Computed values

LAK on r2SCAN geometries gives an In atom (neighbours O at 2.05, 2.09, 2.09 and 2.15 Å; H at 1.85 Å; nearest metal Ga at 2.91 Å; 1.85 Å from the defect) at interstitial H (charge 0; as H on metal; nearest metals In at 1.8 Å, Ga at 3.0 Å, Ga at 3.6 Å, Zn at 3.6 Å and Zn at 4.3 Å) in reduced-density amorphous InGaZnO₄ (ρ = 4.75 g cm⁻³) (remark: a learned potential made the glass; the structure isn't a minimum in HSE06; the isotropic part lacks core polarization; this form is never the stable one in HSE06) a ¹¹⁵In hyperfine tensor average (A_xx + A_yy + A_zz)/3 of -894 MHz, a weakest principal hyperfine coupling to the indium-115 nucleus of -865 MHz, an A_mid(¹¹⁵In) (hyperfine principal value of intermediate magnitude) of -888 MHz and a ¹¹⁵In HFCC (largest-magnitude principal component) of -928 MHz.